Computed values

compound & space group & case & theory & remark & result \\
\hline
amorphous SiO2 with 4.1 OH per nm² & - & N atom (bonded to 2 C and Zr; one of 3 alike) of intact adsorbed Zr(NMe2)4, coverage 0.69 per nm² & r2SCAN ΔSCF on r2SCAN+rVV10 geometries & not checked against measurements; one small patch, and a learned potential made the glass; the surface is metastable, as it has a lower form; at best metastable, as a reacted form is lower & core-level N 1s binding-energy shift (relative to N bonded to 2 C and Zr in gaseous Zr(NMe2)4) -0.05 eV; initial-state part of the N 1s shift (relative to N bonded to 2 C and Zr in gaseous Zr(NMe2)4) 0.57 eV; final-state (screening) part of the N 1s shift (relative to N bonded to 2 C and Zr in gaseous Zr(NMe2)4) -0.62 eV \\
the gas-phase dissociation SiMe3(NCO) → SiMe3 + NCO & - & - & B2GP-PLYP-D3(BJ)//ωB97X-D3(BJ) & not checked against measurements & bond dissociation energy at 0 K 5.46 eV \\
180° domain wall parallel to (11$\bar{2}$0) in Al$_{0.917}$Sc$_{0.083}$N (wurtzite, P6_3mc) & - & inversion domain boundary of armchair type, one random atomic arrangement on 240 sites, no configurational averaging & LDA on r2SCAN+rVV10 geometries & not checked against measurements & wall energy 273 mJ/m²; mean barrier for the wall to move one step, held flat 268 mJ/m² \\
OH-covered Cu$_2$O(100) (5.6 bridging OH per nm²), a model for native Cu oxide & - & reaction Ru(tmm)(CO)3 → Ru(tmm)(CO)2* + CO (Ru(tmm)(CO)3 = tricarbonyl(trimethylenemethane)ruthenium) at a full inhibitor layer of aniline (bound by aniline + OH* → C6H6N* + H2O; 4.2 per nm²), less one molecule per cell,, 1.43 nm² slab cell, gas phase at 10 Pa & transition-state theory on HSE06-D3(BJ)//r2SCAN+rVV10 & not checked against measurements; from a constrained structure, not a true saddle; with estimated vibrations & Arrhenius activation energy of the reaction from the adsorbed state (250 °C) 2.35 eV; log10 of the rate constant of the reaction from the adsorbed state in s⁻¹ (250 °C) -10.3; log10 of the reverse rate constant in s⁻¹ (250 °C) 11.9; log10 of the reaction probability per collision (250 °C) -22.4 \\
initially bare monoclinic HfO2(-111), after replacing 10.7 O per nm² by S & - & 1.31 nm² cell & r2SCAN+rVV10 & a rebuilt layer, which a real surface needn't reach; from a provisional projection & mean S-Hf ICOHP (added S bonded to 3 Hf) -3.96 eV; mean S-Hf bond order ICOBI (added S bonded to 3 Hf) 0.68 \\
beta-Si$_3$N$_4$ & - & Si-on-N antisite, charge +2, spin 1/2, on the N site with 3 Si at a mean 1.73 Å, about C1 symmetry, nucleus: Si with 1 N at 1.88 Å and 3 Si at 2.21 to 2.33 Å, part of the defect and with the most spin & PBEsol on HSE06 geometries & the isotropic part lacks core polarization & isotropic ²⁹Si hyperfine coupling a -10.5 MHz; axial ²⁹Si hyperfine coupling b (A∥ = a + 2b) -52.6 MHz \\
amorphous InGaZnO$_4$ (a-InGaZnO$_4$) & - & O atom (bonded to 1 Ga and 2 Zn; 3.00 Å from the defect) at interstitial H (charge -1; as H on metal; nearest metals Ga at 1.6 Å, Zn at 2.0 Å, Ga at 2.8 Å, In at 3.0 Å and Ga at 3.3 Å) & HSE06 on r2SCAN geometries & such values missed their lab check; a learned potential made the glass; usually not the lowest form at this charge; includes a lasting rearrangement of the glass & quadrupole coupling C_Q of ¹⁷O 4.76 MHz \\
amorphous In-Ga-Zn oxide (In:Ga:Zn = 10:1:1) & - & Ga atom (bonded to 4 O at 1.80 to 1.88 Å) (the higher in coupling of 2 such), defect-free, quenched sample 4 & HSE06 on r2SCAN geometries & such values missed their lab check; a learned potential made the glass & quadrupole coupling C_Q of ⁷¹Ga 19.8 MHz \\
gaseous PtH(CH3O)Cl2(CO) & - & - & ωB97X-D3(BJ) & - & dipole moment 2.37 D \\
splitting of surface-bound C$_2$H$_2$ into 2 surface-bound CH fragments on silicon-terminated NbSi$_2$(10$\bar{1}$2) & - & - & harmonic transition-state theory on optB88-vdW//rev-vdW-DF2 & the same calculation in rev-vdW-DF2 missed its lab check on barriers & log10 of the forward rate constant in s⁻¹ (200 °C) 5.2; log10 of the forward rate constant in s⁻¹ (300 °C) 6.7; log10 of the forward rate constant in s⁻¹ (400 °C) 7.7; log10 of the backward rate constant in s⁻¹ (300 °C, per site at unit coverages) 2.7; log10 of the reaction probability per collision from the gas (300 °C) 0.0 \\
reaction cyclo[C(CH3)CH2CH2CHCH]* → MeCpH* + H* on Al/Sc-terminated Al3Sc(111) & - & MeCpH: 1-methylcyclopentadiene & harmonic transition-state theory on RPBE//rev-vdW-DF2 & - & log10 of the forward rate constant in s⁻¹ (200 °C) 6.4; log10 of the forward rate constant in s⁻¹ (300 °C) 7.6; log10 of the forward rate constant in s⁻¹ (400 °C) 8.5; log10 of the backward rate constant in s⁻¹ (300 °C, per site at unit coverages) 7.8 \\
the gas-phase ion-pair formation e⁻ + ICl3 → ICl2⁺ + Cl⁻ + e⁻ & - & - & PBE0-D3(BJ)//ωB97X-D3(BJ) & not checked against measurements & thermochemical threshold energy at 0 K 7.14 eV \\
the gas-phase reaction ZnMe(SH) → ZnMe + SH & - & - & a collision-limit estimate on ωB97M(2)//PBE0-D3(BJ) & not checked against measurements & log10 of an upper bound on the high-pressure rate constant in s⁻¹ (200 °C) -23.8; log10 of an upper bound on the high-pressure rate constant in s⁻¹ (300 °C) -16.8; log10 of an upper bound on the high-pressure rate constant in s⁻¹ (400 °C) -11.8 \\
gaseous BMe3(AsH3)⁺ & - & doublet, cation of: (arsine)trimethylboron & ωB97X-D3(BJ) & - & Hirshfeld charge on the B atom 0.12 e; least positive Hirshfeld charge on one methyl ligand 0.02 e; most positive Hirshfeld charge on one methyl ligand 0.28 e; Hirshfeld charge on the arsine ligand 0.57 e; Hirshfeld spin population on the B atom 0.16; lowest Hirshfeld spin population on one methyl ligand 0.07 \\
gaseous PH2(SMe) & - & name: (methanethiolato)phosphine & r2SCAN-D4//ωB97X-D3(BJ) & not checked against measurements; the ion is at best metastable & adiabatic electron affinity -0.01 eV; anion vertical detachment energy 1.24 eV \\
wz-ZnO with a cation-site Cd concentration of 25% & - & (0001) film, +1% biaxial strain, one Zn$_{36}$Cd$_{12}$O$_{48}$ SQS & r2SCAN+rVV10 & - & mean Born effective charge of Zn (perpendicular to c) 2.16 e; mean Born effective charge of Zn (along c) 2.15 e; mean Born effective charge of Cd (perpendicular to c) 2.23 e; mean Born effective charge of Cd (along c) 2.27 e; mean Born effective charge of O (perpendicular to c) -2.18 e; mean Born effective charge of O (along c) -2.18 e \\
amorphous In-Ga-Zn oxide (In:Ga:Zn = 3:1:2) & - & O atom (of those within 4 Å) whose 1s level changes most at interstitial H (charge -1) & r²SCAN & such values missed their lab check; a learned potential made the glass; some sites aren't minima in HSE06; some sites include a lasting rearrangement of the glass; most sites probably have a lower form & size of the quadrupole coupling C_Q of ¹⁷O (mean over 22 sites) 3.94 MHz; size of the quadrupole coupling C_Q of ¹⁷O (lowest of 22 sites) 1.50 MHz; size of the quadrupole coupling C_Q of ¹⁷O (highest of 22 sites) 6.33 MHz; scatter (1σ) of the size of the quadrupole coupling C_Q of ¹⁷O (over 22 sites) 1.19 MHz; size of the quadrupole coupling C_Q of ¹⁷O (mean over the 7 sites where it's bonded to 2 In and 1 Ga) 4.45 MHz; size of the quadrupole coupling C_Q of ¹⁷O (mean over the 4 sites where it's bonded to 2 In and 1 Zn) 4.95 MHz \\
α-PbO$_2$-type TiO$_2$ with 3 Ge substituted for Ti per 8 formula units & - & a single unstressed quasi-random cell & LDA & the same calculation in r2SCAN+rVV10 missed its lab check; these methods wrongly put other TiO2 phases below rutile; the α-PbO2-type cell's phonons weren't tested & energy relative to the rutile phase -19.1 meV per formula unit \\
H–Si(111) (one H on each surface Si) & - & ordered monolayer of the alkene C12H7F17 (Si-H* + R-CH=CH2 → Si-CH2CH2R*, R = 1H,1H,2H,2H-perfluorodecyl) & r2SCAN+rVV10 on rev-vdW-DF2 geometries & this kind of calculation missed its lab check & packing density with the lowest energy per molecule (out of 2.23, 2.61 and 3.13) 3.13 molecules/nm² \\
C on O's site in a stack of amorphous SiO2 between TaN(001) electrodes with 4.0 more O per nm² & - & 2.3 Å from the electrode's outer plane at interface 1, at a site bonded to 1 Si + 1 Ta, 8.0×10¹³ per cm² & PBEsol & one site in one model & number of Bader electrons that the electrode gains from the defect -0.19; Bader charge of the C atom -1.59 e \\
pristine monoclinic ZrO$_2$($\bar{1}$11) slab after adding 10.5 HCl per nm² as adsorbate & - & removal of one surface atom as ZrCl4(g), cell area 1.33 nm² & HSE06//r2SCAN+rVV10 & not checked against measurements; a rebuilt layer, which a real surface needn't reach; an upper bound & removal energy (at the easiest site found, with any ligands taken from the surface) 1.39 eV \\
the gas-phase dissociative electron attachment e⁻ + W(SiMe3)F5 → W(SiMe3)F4 + F⁻ & - & - & r2SCAN-D4//ωB97X-D3(BJ) & not checked against measurements & thermochemical threshold energy at 0 K 1.29 eV \\
clean W(110) & - & C atom (in C4H12N2Sn; bonded to 3 H and N; one of 4 alike) of reacted Sn(NMe2)4 (split into C4H12N2Sn (on W) and 2 × C2H6N (on W)), θ = 0.88 nm⁻² & r2SCAN ΔSCF on r2SCAN+rVV10 geometries & not checked against measurements; other products may be lower & initial-state part of the C 1s shift (relative to C bonded to 3 H and N in gaseous Sn(NMe2)4, after adding the adsorbate-free surface's work function) 1.61 eV \\
unsupported 6-cation-layer slab model of the rutile (P42/mnm) TiO$_2$ (101) surface & - & 2×1 supercell, 1 NH$_3$ adsorbed on each surface per 50 Å² cell & r2SCAN+rVV10 & the same calculation in HSE06 missed its lab check; sensitive to the arrangement of H; the k-mesh can miss a band edge & ionisation energy (from the bulk band edge, mean of both faces) 5.60 eV \\
cubic Nb & Im$\bar{3}$m & free-standing 0.63 nm diameter [110] nanowire, 8 atoms per period & RPBE on rescaled r2SCAN geometries & - & density of states at the Fermi level 0.803 states/(eV atom) \\
cubic MgO & Fm$\bar{3}$m & recoiling O atom, [0.2 -0.44 1] recoil in a 184-atom cell at 0 K, 6-fold Mg coordination, launched 26° from the vector to a bonded neighbour, initial line of flight passing 0.8 Å from the Mg atom 4.6 Å ahead & r2SCAN molecular dynamics & this method missed its lab check in oxides & threshold displacement energy (for any lasting damage) 41.0 eV; threshold displacement energy (for a Frenkel pair, not necessarily of the struck atom) 41.0 eV \\
elementary step CH$_3$C* + * → CH$_2$C* + H* on CoSi$_2$(111) with Si termination & - & - & rev-vdW-DF2 & not checked against measurements & reaction energy (each species adsorbed separately) 0.05 eV \\
gaseous GeEt3Cl & - & name: chlorotriethylgermane & ωB97X-D3(BJ) & - & zero-point energy 5.431 eV \\
elementary step SiBrCl$_2$* → SiCl$_2$* + Br* over the silicon-terminated (021) facet of C49-phase TiSi$_2$ (axis convention a < c < b) & - & - & rev-vdW-DF2 & not checked against measurements & reaction energy (each species adsorbed separately) -0.71 eV \\
interstitial H atom in the vicinity of the a-HfO$_2$/a-InGaZn$_4$O$_7$ interface & - & host a-InGaZn$_4$O$_7$, depth from interface 2: 6.4 Å, bonded neighbors: 1 O at q = +1, 1 Ga at q = -1 & TASK & one site in one model; a metastable level in HSE06; the glass itself may hold the carrier; the same calculation in HSE06 missed its lab check & transition level above valence band of amorphous InGaZn4O7 (0/-1) 0.68 eV \\
α-Al2O3 & R-3c & Mg on Al's site next to a vacancy of O, in its lowest form at each charge & r²SCAN & not checked against measurements & relaxation volume (charge +1, Fermi level at the valence band top) 5.6 Å³; relaxation volume (charge +1, Fermi level at the conduction band bottom) 13.6 Å³; slope of the formation energy with tensile biaxial strain in the (001) plane (charge +1, Fermi level at the valence band top) -72 meV/%; slope of the formation energy with tensile strain under uniaxial stress along [100] (charge +1, Fermi level at the valence band top, minimum over orientations) -51 meV/%; slope of the formation energy with tensile strain under uniaxial stress along [100] (charge +1, Fermi level at the valence band top, maximum over orientations) 13 meV/% \\
wurtzite Al$_{0.67}$Sc$_{0.33}$N doped with O (6.25% of anion sites), charge-compensated by cation vacancies (2.08% of cation sites) & - & zero stress, single Al$_{31}$Sc$_{16}$N$_{45}$O$_3$ SQS, lowest-energy unconstrained switching path found, 48 f.u. reversed & HSE06 on r2SCAN+rVV10 geometries & not checked against measurements & switching barrier 60.3 meV per formula unit \\